Calculated properties

Sn-substituted anatase TiO₂ (1 Sn on Ti sites per 8 formula units), (001) film, -2% epitaxial strain, P4̄2m structure by r²SCAN+rVV10 (remark: not checked against measurements; its symmetry isn't settled) → O character of the VBM 0.97, Ti character of the CBM 0.98
zirconium-alloyed rutile TiO₂ containing 1 Zr in place of Ti per 8 formula units, (110) thin film commensurately strained to SnO₂, film space group Cm by r²SCAN+rVV10 (remark: not checked against measurements; functionals give different space groups; for one orientation of the dopants) → O character of the VBM 1, Ti character of the CBM 0.92, O character of the CBM 0.06
periodic (101) heterostructure of rutile-structured TiO₂ and HfO₂, P21/c symmetry, alternating blocks of 2 and 1 cation planes, mechanically free by r²SCAN+rVV10 (remark: not checked against measurements; the rutile cell can't hold a distortion that may lower it) → O character of the VBM 0.98, Ti character of the CBM 0.94
MgO:Be (rock salt, 2 Be_Mg in 16 f.u.), one quasi-random arrangement, film strained -2% biaxially in the (001) plane, P1 structure by r²SCAN+rVV10 (remark: not checked against measurements) → O character of the VBM 0.97, O character of the CBM 0.50, Mg character of the CBM 0.38, Be character of the CBM 0.12
TiO₂:Sc (rutile, 2 Sc_Ti + 1 V_O in 12 f.u.), unstressed, most stable arrangement identified, Pm space group by r²SCAN+rVV10 (remark: not checked against measurements; the rutile cell can't hold a distortion that may lower it) → O character of the VBM 0.98, Ti character of the CBM 0.89, O character of the CBM 0.09
rock-salt MgO with 1 Be for Mg in 16 formula units, (111) film at +2% biaxial strain, space group Cm by r²SCAN+rVV10 (remark: not checked against measurements) → O character of the VBM 0.98, O character of the CBM 0.50, Mg character of the CBM 0.44, Be character of the CBM 0.06
Ruddlesden-Popper Sr2HfO4, (001) film at +2% biaxial strain, space group P42/ncm by r²SCAN+rVV10 (remark: not checked against measurements) → O character of the VBM 0.93, Sr character of the VBM 0.05, Hf character of the CBM 0.80, Sr character of the CBM 0.17
rutile-type TiO₂, (101)-oriented film, 50% of the strain needed to match SnO₂, P1 symmetry by r²SCAN+rVV10 (remark: not checked against measurements; its symmetry isn't settled) → O character of the VBM 0.95, Ti character of the VBM 0.05, Ti character of the CBM 0.96
rutile TiO2 with 1 Be for Ti and 2 Sb for Ti in 8 formula units, lowest arrangement found, stress-free, space group P1 by r²SCAN+rVV10 (remark: not checked against measurements; the rutile cell is partly reconstructed) → O character of the VBM 0.98, Ti character of the CBM 0.63, O character of the CBM 0.20, Sb character of the CBM 0.17
tungsten-doped TiO₂ (anatase) with titanium vacancies (Ti sites per 8 f.u.: 2 substituted, 1 empty), lowest-energy config. found, stress σ = 0, s.g. P2 by r²SCAN+rVV10 (remark: not checked against measurements) → O character of the VBM 0.98, Ti character of the CBM 0.61, W character of the CBM 0.28, O character of the CBM 0.10
perovskite phase of CaTiO₃, (001) film clamped to the lattice of SrMoO3, space group Pmn21 by r²SCAN+rVV10 (remark: not checked against measurements) → O character of the VBM 0.96, Ti character of the CBM 0.89, O character of the CBM 0.10
(In, Mo) co-doped anatase TiO₂ (2 In_Ti + 1 Mo_Ti in 8 f.u.), lowest-energy config. found, stress σ = 0, s.g. P1 by r²SCAN+rVV10 (remark: not checked against measurements) → O character of the VBM 0.97, Ti character of the CBM 0.96